r2SCAN+rVV10 predicts that Rh2InAl (Fm-3m) has a modulus of rigidity (G) of 62 GPa and a Young's modulus (Y) of 168 GPa.